Calculated properties

LaCuAuGe2 in I-4m2, (100) facet, d_slab = 6.4 Å by r2SCAN+rVV10+SOC => surface energy 1.47 J/m²
SrNiGe2 in R-3m, (11-20) facet, d_slab = 8.0 Å by MACE-MPA-0 (machine-learned potential) => surface energy 0.74 J/m²
MgNi6Ge6 in P6/mmm, (10-11) facet, d_slab = 3.8 Å by r2SCAN+rVV10 => surface energy 1.39 J/m²
CaBi2O4 in C2/m, (010) facet, d_slab = 8.8 Å by GGA-PBEsol => surface energy 0.86 J/m²
Rb2AsOF5 in I4mm, (100) facet, d_slab = 11.8 Å by N12 (remark: doubtful: it includes the strain energy of another functional's geometry) => surface energy 0.11 J/m²
Hf4CN3 in P-3m1, (10-10) surface, 10.9 Å film by HSE06 hybrid DFT (remark: doubtful: it includes the strain energy of another functional's geometry) => surface energy 2.42 J/m²
WMoIrAg in Pmm2, (010) facet, d_slab = 6.7 Å by MACE-MPA-0 (machine-learned potential) => surface energy 1.90 J/m²
PdNi4Cu4 in I4/mmm, (100) facet, d_slab = 7.6 Å by MACE-MPA-0 (machine-learned potential) => surface energy 1.80 J/m²
Ni2CuIn2 in P-3m1, (10-10) facet, d_slab = 14.3 Å by r2SCAN meta-GGA => surface energy 1.58 J/m²
Sc3Sn in Pm-3m, (111) facet, d_slab = 5.1 Å by rev-vdW-DF2 (remark: doubtful: it includes the strain energy of another functional's geometry) => surface energy 1.22 J/m²
Au3Sn4 in C2/m, (100) facet, d_slab = 3.8 Å by HSEsol (remark: doubtful: it includes the strain energy of another functional's geometry) => surface energy 0.86 J/m²
Cs2TlMnCl6 in Fm-3m, (110) surface, 7.5 Å film by DFT-LDA (remark: doubtful: it includes the strain energy of another functional's geometry) => surface energy 0.26 J/m²
Rb2KRhCl6 in P-3m1, (11-20) facet, d_slab = 10.5 Å by HSE06 hybrid DFT => surface energy 0.13 J/m²
Zr3TiMo2N6 in C2/m, (110) surface, 8.9 Å film by r2SCAN+D3(BJ) => surface energy 1.86 J/m²
Mn2Fe5Co in P3m1, (11-20) surface, 6.1 Å film by MACE-MPA-0 (machine-learned potential) => surface energy 2.57 J/m²
LaLuO3 in R-3, (0001) surface, 10.2 Å film by r2SCAN+D3(BJ) (remark: doubtful: it includes the strain energy of another functional's geometry) => surface energy 1.21 J/m²
Y3Ag3Si2Ge in P-62m, (10-10) facet, d_slab = 12.1 Å by GGA-PBEsol => surface energy 1.66 J/m²
WMn2Al in Fm-3m, (110) facet, d_slab = 6.2 Å by r2SCAN meta-GGA (remark: doubtful: it includes the strain energy of another functional's geometry) => surface energy 1.95 J/m²
α-zirconium monosilicide, (110) facet, d_slab = 8.3 Å by HSE03 (remark: doubtful: it includes the strain energy of another functional's geometry) => surface energy 1.93 J/m²
CuGa2AsTe2 in I-4m2, (100) facet, d_slab = 10.4 Å by r2SCAN meta-GGA => surface energy 0.52 J/m²
Zr5Ga3 in I4/mcm, (101) surface, 9.5 Å film by GGA-PBEsol => surface energy 1.82 J/m²
HfTaC2 in P4/nmm, (001) facet, d_slab = 9.0 Å by HSE06 hybrid DFT (remark: doubtful: it includes the strain energy of another functional's geometry) => surface energy 1.80 J/m²
SrLa2P in R3m, (11-20) facet, d_slab = 6.1 Å by MACE-MPA-0 (machine-learned potential) => surface energy 0.63 J/m²
IrNi3B2 in C2/m, (001) facet, d_slab = 12.0 Å by HSE06 hybrid DFT (remark: doubtful: it includes the strain energy of another functional's geometry) => surface energy 2.03 J/m²
Pt8Ag in P-31m, (0001) surface, 6.8 Å film by GGA-PBEsol => surface energy 1.83 J/m²
GaAl4As2Sb3 in Cm, (010) surface, 6.3 Å film by HSE06 hybrid DFT => surface energy 0.69 J/m²
TaCoNi in I4mm, (100) facet, d_slab = 6.2 Å by GGA-PBEsol => surface energy 3.00 J/m²
TaTi4C5 in I4/m, (001) facet, d_slab = 8.7 Å by r2SCAN+SOC (remark: doubtful: it includes the strain energy of another functional's geometry) => surface energy 1.78 J/m²
Sc4BBi2 in I4/mmm, (001) surface, 7.5 Å film by HSE06 hybrid DFT (remark: doubtful: it includes the strain energy of another functional's geometry) => surface energy 0.54 J/m²
BaSr in Fd-3m, (111) facet, d_slab = 11.0 Å by MACE-MPA-0 (machine-learned potential) => surface energy 0.33 J/m²
Mn2B (dimanganese boride) in I4/mcm, (101) facet, d_slab = 7.9 Å by GGA-PBEsol (remark: doubtful) => surface energy 3.55 J/m²
CaGeSeO6 in P312, (11-20) facet, d_slab = 4.9 Å by HSE06 hybrid DFT => surface energy 0.76 J/m²